Crystal & Space group & Method & Result \\
\hline
RbPdCr2O8 & P-3 & DFT-r2SCAN & mean net atomic charge of Rb from Bader analysis 0.91 e; mean net atomic charge of Pd from Bader analysis 1.51 e; mean net atomic charge of Cr from Bader analysis 2.17 e; mean net atomic charge of O from Bader analysis -0.85 e \\
Ba$_3$Ag$_2$Te$_4$ & C2/m, #12 & r2SCAN+rVV10 & mean net atomic charge of Ag from Bader analysis 0.11 e; mean net atomic charge of Ba from Bader analysis 1.39 e; mean net atomic charge of Te from Bader analysis -1.10 e \\
ordered RbI$_{0.25}$Br$_{0.75}$ & I4/mmm, #139 & r2SCAN+rVV10 & mean net atomic charge of Rb from Bader analysis 0.83 e; mean net atomic charge of I from Bader analysis -0.80 e; mean net atomic charge of Br from Bader analysis -0.84 e \\
C$_{16}$H$_{40}$Br$_6$Mg$_4$O$_5$ & I$\bar{4}$, #82 & r2SCAN+rVV10 & mean net atomic charge of Mg from Bader analysis 1.73 e; mean net atomic charge of H from Bader analysis 0.03 e; mean net atomic charge of C from Bader analysis 0.21 e; mean net atomic charge of O from Bader analysis -1.30 e; mean net atomic charge of Br from Bader analysis -0.83 e \\
half-Heusler ErNiSb & - & DFT-r2SCAN & mean net atomic charge of Er from Bader analysis 1.54 e; mean net atomic charge of Ni from Bader analysis -0.74 e; mean net atomic charge of Sb from Bader analysis -0.80 e \\
C$_8$H$_{20}$N$_{22}$O$_6$ & P$\bar{1}$, #2 & r2SCAN+rVV10 & mean net atomic charge of C from Bader analysis 1.18 e; mean net atomic charge of H from Bader analysis 0.40 e; mean net atomic charge of O from Bader analysis -0.81 e; mean net atomic charge of N from Bader analysis -0.57 e \\
TiTaNiPd & P4mm, #99 & DFT-r2SCAN & mean net atomic charge of Ti from Bader analysis 1.26 e; mean net atomic charge of Ta from Bader analysis 0.32 e; mean net atomic charge of Ni from Bader analysis -0.62 e; mean net atomic charge of Pd from Bader analysis -0.96 e \\
KYMnSe3 & Cmcm & r2SCAN+rVV10 & mean net atomic charge of K from Bader analysis 0.83 e; mean net atomic charge of Y from Bader analysis 1.95 e; mean net atomic charge of Mn from Bader analysis 1.01 e; mean net atomic charge of Se from Bader analysis -1.26 e \\
SrPdGa$_{11}$ & C2/m, #12 & DFT-r2SCAN & mean net atomic charge of Sr from Bader analysis 1.38 e; mean net atomic charge of Pd from Bader analysis -0.73 e; mean net atomic charge of Ga from Bader analysis -0.06 e \\
CsAgGa2Br8 & P-3 & r2SCAN+rVV10 & mean net atomic charge of Cs from Bader analysis 0.87 e; mean net atomic charge of Ag from Bader analysis 0.55 e; mean net atomic charge of Ga from Bader analysis 1.39 e; mean net atomic charge of Br from Bader analysis -0.53 e \\
Cs$_2$LiScAs$_2$ & Ibam, #72 & r2SCAN+rVV10 & mean net atomic charge of Cs from Bader analysis 0.68 e; mean net atomic charge of Li from Bader analysis 0.87 e; mean net atomic charge of Sc from Bader analysis 1.61 e; mean net atomic charge of As from Bader analysis -1.93 e \\
TaF$_5$ & C2/c, #15 & r2SCAN+rVV10 & mean net atomic charge of Ta from Bader analysis 3.28 e; mean net atomic charge of F from Bader analysis -0.66 e \\
KNaPuSe3 & P21/m & r2SCAN+rVV10 & mean net atomic charge of K from Bader analysis 0.79 e; mean net atomic charge of Na from Bader analysis 0.86 e; mean net atomic charge of Pu from Bader analysis 1.82 e; mean net atomic charge of Se from Bader analysis -1.16 e \\
SnS$_2$ & R$\bar{3}$m, #166 & r2SCAN+rVV10 & mean net atomic charge of Sn from Bader analysis 1.69 e; mean net atomic charge of S from Bader analysis -0.84 e \\
Ag2ZrTi2S6 & P-31m & DFT-r2SCAN & mean net atomic charge of Ag from Bader analysis 0.54 e; mean net atomic charge of Zr from Bader analysis 2.11 e; mean net atomic charge of Ti from Bader analysis 1.73 e; mean net atomic charge of S from Bader analysis -1.11 e \\
Cs$_6$CdF$_8$ & R$\bar{3}$, #148 & DFT-r2SCAN & mean net atomic charge of Cs from Bader analysis 0.89 e; mean net atomic charge of Cd from Bader analysis 1.45 e; mean net atomic charge of F from Bader analysis -0.85 e \\